First-principles data

With hybrid DFT (HSE06), we obtain for the orthorhombic CdZnSe2(100) surface (No. 31) (4.1 Å film) a surface energy σ of 0.2 J m-2.
With DFT (r2SCAN), we obtain for monoclinic Sr2AuCu (No. 11) an a of 6.177 angstrom, a b of 4.512 angstrom, a length of lattice vector c of 8.803 angstrom, a volumetric mass density of 6.272 g cm⁻³, an avg. NN distance rNN of 2.934 angstrom and a conventional-cell β of 109.8 deg.
Calculations on the trigonal MgCd3STe3(11-20) surface (No. 156) (8.9 Å film) with mBEEF yield an electron affinity (EA) of 3.7 eV.
Calculations on a neutral titanium self-interstitial in trigonal TiPt4Se5Te5 (No. 156) (45-atom cell) with OFR2 yield a N(E) within ~0.4 eV of EF of 0.428 states/eV per atom, a spin polarization near the Fermi level of 18.35 %, a net spin magnetic moment per cell of 2.96 μB and a largest atomic spin magnetic moment of 0.854 μB.
Calculations on a zirconium atom occupying a calcium lattice site in hexagonal Ca2Mg3Ir (No. 194) (1 in 12) with r2SCAN+D3(BJ)-ATM+SOC yield a N(E) within ~0.4 eV of EF of 0.583 states/eV per atom.
Calculations on TaGeSb (P4/nmm) with DFT-PBEsol yield a calculated E_gap of 0.0 eV.
With SCAN+rVV10, we obtain for the (001) surface of Hf4TaN4 (I4/m) (6.8 Å film) a N(E) within ~0.2 eV of EF of 0.421 states/eV per atom.
With SCAN, we obtain for W substituting for Ta in TaNbMoP3 (P3m1) (1 in 4) (remark: doubtful: it includes the strain energy of another functional's geometry) a substitutional energy of 1.1 eV.
With PET-OMat-S (machine-learned potential), we obtain for monoclinic Cr5Mn (No. 12) a lowest q = 0 optical phonon frequency ν_opt (minus sign if imaginary) of 149.8 cm-1.
With MS1, we obtain for a neutral Al interstitial in La2AlSi (Amm2) (48-atom cell) a N(E) within ~0.4 eV of EF of 0.745 states/eV per atom.
With HSE06+D3(BJ), we obtain for an atomically thin sheet of monoclinic Bi2Sb3GaTe9 (No. 8) (1 layer) (remark: doubtful: this k-mesh is coarse for a metal) an ionization potential (IP) of 5.3 eV.
With DFT (LDA), we obtain for a neutral tin vacancy (site 5 of 5) in monoclinic Au6AgSn5 (No. 6) (24-atom cell) a N(E) within ~0.4 eV of EF of 0.383 states/eV per atom.
Calculations on a neutral nitrogen vacancy in tetragonal HfTiN2 (No. 141) (32-atom cell) with DFT (r2SCAN) yield an average displacement of first-nearest-neighbor atoms away from the defect site of 0.029 angstrom and a maximum atomic displacement in the host lattice of 0.067 angstrom.
Calculations on MgVO3 (Cmcm) with SCAN+rVV10 yield a largest atomic spin magnetic moment of 1.021 μB.
Calculations on a neutral fluorine vacancy (site 3 of 6) in triclinic NiV2F12 (No. 2) (45-atom cell) with DD-r2SCANH yield a calculated HOMO-LUMO gap of 3.609 eV, a net spin magnetic moment per cell of 7 μB and a largest atomic spin magnetic moment of 1.822 μB.
With DFT (r2SCAN), we obtain for a neutral gallium vacancy in orthorhombic SrZnGa (No. 44) (24-atom cell, from the pure elements) a formation enthalpy of 1.6 eV.
Calculations on an antimony atom occupying a lead lattice site (next to 6 Te) in trigonal Pb2SnSTe2 (No. 156) (1 in 8) with hybrid DFT (HSE06) yield a calculated largest Eg near the Fermi energy of 0.810 eV and a calculated HOMO-LUMO gap of 0.000 eV.
With DFT-PBEsol, we obtain for a chromium atom occupying a silicon lattice site (site 2 of 3) in HP2-SiS2 (1 in 12) a substitutional energy of 1.3 eV.
Calculations on Sr substituting for Ba in BaPtGa2 (R-3m) (1 in 8) with hybrid DFT (HSE06) yield a N(E) within ~0.4 eV of EF of 0.598 states/eV per atom.
With DFT (LDA), we obtain for In substituting for Hg in Cu2HgGeSe2Te2 (C2) (1 in 4) a N(E) within ~0.4 eV of EF of 0.188 states/eV per atom.
With TASK, we obtain for the orthorhombic In3Ga2P5(010) surface (No. 44) (10.1 Å film) an ionization potential (IP) of 5.2 eV.
Calculations on an atomically thin sheet of In5GaTeSe5 with DFT (r2SCAN) yield an a of 4.042 angstrom, a b of 20.98 angstrom and an out-of-plane distance between the outermost atoms of 5.580 angstrom.
Calculations on neutral antisite arsenic on the tin sublattice in orthorhombic CuSnAsS4 (No. 74) (28-atom cell) with hybrid DFT (HSE06) yield a calculated largest Eg near the Fermi energy of 0.672 eV and a calculated HOMO-LUMO gap of 0.000 eV.
With PET-OMAD-S (machine-learned potential), we obtain for a sodium atom occupying a copper lattice site in L12 Au3Cu (1 in 8) a substitutional energy of -0.4 eV.
With DFT (LDA), we obtain for a neutral Cl vacancy in Hg3As2Cl2 (P-1) (35-atom cell, from the pure elements) (remark: doubtful: it includes the strain energy of another functional's geometry) a formation enthalpy of 3.0 eV.
With DFT-PBEsol, we obtain for the monoclinic Tl3SeF(100) surface (No. 11) (15.2 Å film) an ionization potential (IP) of 3.7 eV.
With HSE12, we obtain for V substituting for Ta in TaIrSi (Pnma) (1 in 8) a N(E) within ~0.4 eV of EF of 0.153 states/eV per atom.
Calculations on tetragonal Cd4ZnTe5 (No. 82) with DFT (r2SCAN) yield a V/N of 34 Å^3/atom.
With hybrid DFT (HSE06), we obtain for the monoclinic CrFe2Pd8(100) surface (No. 12) (13.2 Å film) (remark: not the ground state) a net magnetization of 1.2 μ_B/atom.
With r2SCAN+rVV10, we obtain for a tungsten atom occupying a calcium lattice site in infinite-layer CaCuO2 (1 in 8) a N(E) within ~0.4 eV of EF of 0.304 states/eV per atom.
Calculations on an atomically thin sheet of Nb2TiSe6 with r2SCAN-L yield a N(E) within ~0.4 eV of EF of 0.566 states/eV per atom.
With rMGGAC, we obtain for the tetragonal Nb2IrSi2(100) surface (No. 127) (12.2 Å film) an E_vac − EF of 4.3 eV.